Simulation summary

PBEsol gives AgNiY2 (No. 38) an average DOS within approximately ±0.2 eV of the Fermi level of 0.682 states/eV per atom, an average electron speed at the Fermi level of 4.082 10⁵ m/s, an isotropic shear modulus μ (Hill approximation) of 24.43 GPa, an isotropic Young's modulus in the Voigt–Reuss–Hill (VRH) scheme of 66.38 GPa, a ν (Hill average) of 0.359 and a polycrystalline longitudinal sound velocity of 4.090 km s⁻¹. rigid-ion Morse (force field) gives Sc2Ca2O5 (No. 12) an isotropic shear modulus μ (Hill approximation) of 75.04 GPa, an isotropic Young's modulus in the Voigt–Reuss–Hill (VRH) scheme of 193.5 GPa, a ν (Hill average) of 0.289, a polycrystalline longitudinal sound velocity of 8.421 km s⁻¹, a v_t (polycrystal) of 4.587 km s⁻¹ and a Debye temperature Θ_D from the average sound velocity of 648.9 K. r2SCAN gives HgAg2SiTe2Se2 (No. 7) a v_t (polycrystal) of 1.295 km s⁻¹ and a Debye temperature Θ_D from the average sound velocity of 142.5 K. HISS predicts that RhAgK2H6 (No. 164) has a volume of 15.4 Å³/atom. rVV10 predicts that GaIn3Se4I4 (No. 1) has a reciprocal of the direction-averaged inverse hole effective mass of 0.379 m_e, an isotropic shear modulus μ (Hill approximation) of 7.95 GPa, an isotropic Young's modulus in the Voigt–Reuss–Hill (VRH) scheme of 20.89 GPa, a maximum zone-centre phonon frequency ω_max of the modelled cell of 230.2 cm-1, a mixing energy relative to GaSeI and InSeI in the C2/m structure of 3.499 meV atom⁻¹ and a ν (Hill average) of 0.315. r2SCAN predicts that MgSn3Se2Te2 (No. 160) (remark: doubtful: the gap is so narrow that the bands may be inverted) has a reciprocal of the direction-averaged inverse hole effective mass of 0.238 m_e. PBEsol gives GaIr3 (No. 123) (remark: without LO-TO splitting) a top zone-centre optical mode of 213 cm-1. OFR2 gives InCu3 (No. 221) a heat of formation of 0.02 eV atom⁻¹. PBEsol gives LaRh2B2O (I4/mmm) a volume of 12.4 Å³/atom. r2SCAN gives luzonite Cu3AsS4 a cell parameter a of 5.258 Å, a unit cell dimension c of 10.48 Å, a mass density of 4.512 g/cc, an avg. NN distance r_NN of 2.268 Å, a distance from copper to the closest atom in its first coordination shell of 2.270 Å and a d_max from Cu to its first coordination shell of 2.298 Å. As measured, it has a = 5.289 Å and a density of 4.478 g/cm³ (luzonite, 299 K, X-ray diffraction). HSE06 predicts that TiNi (No. 11) (-2% uniaxial strain along [100]) has a frequency of the lowest Γ-point optical mode (negative values denote imaginary frequencies) of 164.7 cm-1. r2SCAN gives MgSbSe2Br (No. 12) a heat of formation of -0.99 eV atom⁻¹. PBEsol gives NaIn2GaCl4 (P2/m) a Debye temperature Θ_D from the average sound velocity of 163.8 K. LDA gives AuIn2 (Fm-3m) (-1.6% uniaxial strain along [111]) an average DOS within approximately ±0.2 eV of the Fermi level of 0.342 states/eV per atom and an average electron speed at the Fermi level of 11.57 10⁵ m/s. HSE06+D3(BJ) predicts that CH5NO2 (No. 7) (at 1 GPa) has a calculated band gap of 6.56 eV. r2SCAN predicts that A15 W (+2.4% biaxial strain in the (110) plane) has a frequency of the lowest Γ-point optical mode (negative values denote imaginary frequencies) of 90.39 cm-1. r2SCAN predicts that PdLaCa (No. 63) has a mass density of 4.976 g/cc, an avg. NN distance r_NN of 3.046 Å, a cell parameter a of 4.046 Å, a unit cell dimension c of 4.332 Å and a ⟨d_NN⟩ (Pd site, 9-fold coordination) of 3.080 Å. PBEsol gives SiO2 (No. 4) (at 4 GPa) a frequency of the lowest Γ-point optical mode (negative values denote imaginary frequencies) of 56.13 cm-1, a mean clamped-ion dielectric constant of 2.440 and an orientationally averaged refractive index in the long-wavelength limit of 1.562. Experiment gives SiO2 (cristobalite) at ambient pressure a refractive index of 1.487 (at 589 nm). Experiment gives SiO2 (α-quartz, P3121) at ambient pressure an electronic permittivity of 2.4. PET-MAD-S 1.6 (machine-learned potential) predicts that AgAu5Cd2 (I4/mmm) has an isotropic shear modulus μ (Hill approximation) of 19.04 GPa, an isotropic Young's modulus in the Voigt–Reuss–Hill (VRH) scheme of 53.87 GPa, a C11 of 125.1 GPa, a C12 of 89.88 GPa, a C13 of 97.77 GPa and a C33 of 123.2 GPa. r2SCAN predicts that SnGe4Pb (No. 156) (remark: metallic, and in good metals electrons carry most of the heat; the lattice part leaves out scattering by electrons, so may be too high) has a frequency of the lowest Γ-point optical mode (negative values denote imaginary frequencies) of 35.39 cm-1, an average κ_L at 300 K of 13.81 W m⁻¹ K⁻¹, a κ_lat ⊥ c at 300 K of 15.16 W m⁻¹ K⁻¹, a phonon thermal conductivity along the c-axis at 300 K of 11.11 W m⁻¹ K⁻¹ and an isotopically pure lattice thermal conductivity κ_pure at 300 K, averaged over x, y and z of 14.60 W m⁻¹ K⁻¹. r2SCAN predicts that VRhSn (F-43m) has a mass density of 8.320 g/cc, an avg. NN distance r_NN of 2.604 Å, a cell parameter a of 6.015 Å and a ⟨d_NN⟩ (V site, 4-fold coordination) of 2.604 Å. evGW0@PBEsol predicts that Ga2Ca3O6 (No. 139) has a calculated minimum direct energy gap of 4.488 eV. r2SCAN-L predicts that Hf2SiGeO8 (No. 119) has a calculated band gap of 5.10 eV. HSE06 gives Pb3Mg2S5 (No. 166) (+2% uniaxial strain along [1-100], other dimensions held) a calculated minimum direct energy gap of 1.382 eV, a strain energy of 2.668 meV atom⁻¹ and a tension-positive uniaxial stress of 1.827 GPa.